At the HSE level, TaAgAl (Imma, #74) shows a lowest Γ-point phonon frequency excluding acoustic modes (imaginary reported as negative) of 44.13 cm^-1.
At the GGA-PBEsol level, SrCaZnAs2 (Cmc21, #36) (biaxially strained by +1.6% in the (100) plane) shows a lowest Γ-point phonon frequency excluding acoustic modes (imaginary reported as negative) of 76.40 cm^-1.
According to HSE, BeCu2Cl4 (I-42m, #121) has a lowest Γ-point phonon frequency excluding acoustic modes (imaginary reported as negative) of 58.80 cm^-1.
According to HSE, Ba2MnO3 (Immm, #71) has a lowest Γ-point phonon frequency excluding acoustic modes (imaginary reported as negative) of 91.76 cm^-1.
According to r²SCAN, monoclinic aluminum niobate (C2/m, #12) (biaxially strained by +1% in the (001) plane) has a lowest Γ-point phonon frequency excluding acoustic modes (imaginary reported as negative) of 118.4 cm^-1, an average electronic part of the relative permittivity of 3.909 and a directionally averaged long-wavelength refractive index of 1.977.
According to SevenNet-l3i5 (machine-learned potential), W2VMoC4 (R3m, #160) has a lowest Γ-point phonon frequency excluding acoustic modes (imaginary reported as negative) of -63.68 cm^-1.
According to PET-OMAD-S (machine-learned potential), CdHgTe2 (I-42d, #122) has a lowest Γ-point phonon frequency excluding acoustic modes (imaginary reported as negative) of 15.23 cm^-1.
At the SevenNet-0 (machine-learned potential) level, Zr2CoGe (P21/m, #11) shows a lowest Γ-point phonon frequency excluding acoustic modes (imaginary reported as negative) of 81.10 cm^-1.
At the GGA-PBEsol level, MgHg6Te7 (R3m, #160) shows a lowest Γ-point phonon frequency excluding acoustic modes (imaginary reported as negative) of 12.85 cm^-1.
At the DFT-LDA level, PbSi2Ge3 (P3m1, #156) shows a lowest Γ-point phonon frequency excluding acoustic modes (imaginary reported as negative) of 27.35 cm^-1.
According to r²SCAN+D3(BJ), LaLuTa2O8 (C2) has a lowest Γ-point phonon frequency excluding acoustic modes (imaginary reported as negative) of 100.2 cm^-1, an average electronic part of the relative permittivity of 4.384 and a directionally averaged long-wavelength refractive index of 2.094.
At the GGA-PBEsol level, NbCuSn (P63/mmc, #194) shows a lowest Γ-point phonon frequency excluding acoustic modes (imaginary reported as negative) of 77.56 cm^-1.
At the HSE level, B4PAs2Sb (R3m, #160) (biaxially strained by +0.5% in the (11-20) plane) shows a lowest Γ-point phonon frequency excluding acoustic modes (imaginary reported as negative) of 95.63 cm^-1.
According to r²SCAN+rVV10, MgGeZn2O4 (Pmm2, #25) (cell parameters taken from MgSnZn2O4) has a lowest Γ-point phonon frequency excluding acoustic modes (imaginary reported as negative) of 85.90 cm^-1.
According to PET-MAD-S 1.6 (machine-learned potential), Ta2VAlN2 (P4/nmm, #129) has a lowest Γ-point phonon frequency excluding acoustic modes (imaginary reported as negative) of 58.21 cm^-1.
At the HSE level, Rb3SO4F (P-43m, #215) shows a lowest Γ-point phonon frequency excluding acoustic modes (imaginary reported as negative) of 34.90 cm^-1.
At the PET-OMat-S (machine-learned potential) level, Hg3STe2 (P3m1, #156) shows a lowest Γ-point phonon frequency excluding acoustic modes (imaginary reported as negative) of 18.58 cm^-1.
At the r²SCAN level, BaAg2SiSe4 (I222) shows a lowest Γ-point phonon frequency excluding acoustic modes (imaginary reported as negative) of 36.60 cm^-1.
According to r²SCAN, LaLuCu2O2Se2 (P4mm, #99) (-2.4% [100] uniaxial strain, lateral dimensions fixed) has a lowest Γ-point phonon frequency excluding acoustic modes (imaginary reported as negative) of 53.21 cm^-1, an average electronic part of the relative permittivity of 7.330 and a directionally averaged long-wavelength refractive index of 2.708.
At the GGA-PBEsol level, In3AlPAs3 (R3m, #160) (ε_[1-100] = +1.5%, uniaxial) shows a lowest Γ-point phonon frequency excluding acoustic modes (imaginary reported as negative) of 35.79 cm^-1.
At the r²SCAN level, InGa3Sb4 (R3m, #160) shows a lowest Γ-point phonon frequency excluding acoustic modes (imaginary reported as negative) of 32.72 cm^-1, a lattice thermal conductivity (κxx + κyy + κzz)/3 at 300 K of 14.98 W m⁻¹ K⁻¹, a κph(300 K) perpendicular to the c axis of 16.42 W m⁻¹ K⁻¹ and a κl,avg (300 K, no isotope scattering) of 15.20 W m⁻¹ K⁻¹.
According to MACE-MPA-0 (machine-learned potential), Si5C (P3m1, #156) has a lowest Γ-point phonon frequency excluding acoustic modes (imaginary reported as negative) of 96.84 cm^-1.
At the MACE-MPA-0 (machine-learned potential) level, Sc2HfAu (P4/mmm, #123) (cell parameters taken from Sc2HfCu) shows a lowest Γ-point phonon frequency excluding acoustic modes (imaginary reported as negative) of 81.55 cm^-1.
According to GGA-PBEsol, Mg2CdZnO4 (P-4m2, #115) (ε_[001] = +0.5%, uniaxial) has a lowest Γ-point phonon frequency excluding acoustic modes (imaginary reported as negative) of 76.17 cm^-1, an average electronic part of the relative permittivity of 4.194 and a directionally averaged long-wavelength refractive index of 2.048.
According to GGA-PBEsol, Y2SbO2 (I4/mmm, #139) has a lowest Γ-point phonon frequency excluding acoustic modes (imaginary reported as negative) of 72.11 cm^-1.
According to DFT-LDA, ZrTi2Se6 (P-3m1, #164) (ε_[1-100] = -3.6%, uniaxial) has a lowest Γ-point phonon frequency excluding acoustic modes (imaginary reported as negative) of 27.81 cm^-1.
According to r²SCAN, Rb2AuBi (Cmcm, #63) (cell parameters taken from Rb2AgBi) has a lowest Γ-point phonon frequency excluding acoustic modes (imaginary reported as negative) of 18.89 cm^-1.
At the r²SCAN level, CrCuTe4 (P2/m, #10) (biaxially strained by +3% in the (100) plane) shows a lowest Γ-point phonon frequency excluding acoustic modes (imaginary reported as negative) of 49.77 cm^-1.
At the GGA-PBEsol level, Ca3Li2Al (P4/mmm) shows a lowest Γ-point phonon frequency excluding acoustic modes (imaginary reported as negative) of 78.02 cm^-1.
According to PET-OMat-S (machine-learned potential), TaRu3Ge2 (P4/mmm) (-1.6% uniaxial strain along [001]) has a lowest Γ-point phonon frequency excluding acoustic modes (imaginary reported as negative) of 59.74 cm^-1.
At the GGA-PBEsol level, LaAuGa6 (P4/mmm, #123) shows a lowest Γ-point phonon frequency excluding acoustic modes (imaginary reported as negative) of 45.63 cm^-1, a 300 K lattice-scattering resistivity in the basal plane of 16.15 uOhm cm, a phonon resistivity ρph parallel to c at T = 300 K of 34.07 uOhm cm, an electron-phonon mass enhancement parameter λ of 0.324 and an electronic mean free path at T = 300 K of 11.98 nm.
At the PET-OMat-S (machine-learned potential) level, Co3AlNi2 (P3m1, #156) shows a lowest Γ-point phonon frequency excluding acoustic modes (imaginary reported as negative) of 83.33 cm^-1.